Simulation summary

[r²SCAN] CuU3O10 (P-1): compression modulus = 95 GPa
[r²SCAN] Na3TaF8 (C2/c): Eg (r2SCAN, no SOC) = 5.65 eV
[r²SCAN] Ca2Ir5InB2 (No. 127): average interband contribution to Im(ε) in the 800–2500 nm range = 20
[r²SCAN] Zr6Ir7Ga16 (No. 225): ε″ (interband, 0.5 eV) = 58, ε″ (interband, 0.75 eV) = 32, ε″ (interband, 1 eV) = 26, ε″ (interband, 1.25 eV) = 20, ε″ (interband, 1.5 eV) = 20, ε″ (interband, 2 eV) = 22
[r²SCAN] Ba2SrSbO6 (Fm-3m): real relative permittivity (n² − k²) at 633 nm = 2.5, ε2 at 633 nm = 0.33
[r²SCAN] RbMnAtO6 (No. 149): volume per atom = 17 Å³/atom
[r2SCAN+U] NiMoO4 (nickel molybdate) (No. 63): electron effective mass along a = 4.5 m_0, electron mass parallel to the c-axis = 10 m_0, effective electron mass in the b direction = 14 m_0
[r²SCAN] ScCoSn (No. 129): number of electrons in occupied 3d states per Sc atom = 1.9, Sc 3d-band center vs. EF (occupied states) = -1.86 eV, number of electrons in occupied 3d states per Co atom = 7.9, Co 3d-band center vs. EF (occupied states) = -2.17 eV, number of electrons in occupied 5s states per Sn atom = 1.4, Sn 5s-band center vs. EF (occupied states) = -7.88 eV
[r²SCAN] PbSc2NpO8 (No. 65): mean Bader basin volume V_Bader of Pb = 13.9 Å3, mean Bader basin volume V_Bader of Sc = 8.6 Å3, mean Bader basin volume V_Bader of Np = 13.9 Å3, mean Bader basin volume V_Bader of O = 14.0 Å3
[r²SCAN] Mg4Pd5Sb4 (R3m): unscreened intraband plasma energy = 4.76 eV, lowest bare plasma energy over all polarisations = 3.55 eV, lowest volume plasmon energy Ep = 1.98 eV, width of the transparency window above the plasmon = 0.00 eV, localised surface plasmon Q factor (−ε1/ε2) for 633 nm light = 0.27, fraction of incident sunlight absorbed by an opaque specimen = 41 %
[r²SCAN] TiAu9 (No. 12): lightness in the CIE L*a*b* color space = 87, CIELAB a* = -2, CIELAB b* = 6, CIELAB chroma C* = 6
[r2SCAN+rVV10] CsHgBr3 (No. 15): average Bader charge of Cs = 0.87 e, average Bader charge of Hg = 0.71 e, average Bader charge of Br = -0.53 e